First-principles data

MACE-MPA-0 (machine-learned potential) gives Cs2LiAgBr3Cl [P4mm] (remark: doubtful: the cell and its end members may not have kept one structure) an energy of mixing from Cs2LiAgBr4 and Cs2LiAgCl4 in the P4mm structure of -2.917 meV/atom.
N12 gives orthorhombic Cs2LiAgBr2Cl2 [Pmm2] (remark: doubtful: it includes the strain energy of another functional's geometry) an energy of mixing from Cs2LiAgBr4 and Cs2LiAgCl4 in the P4mm structure of 10.95 meV/atom.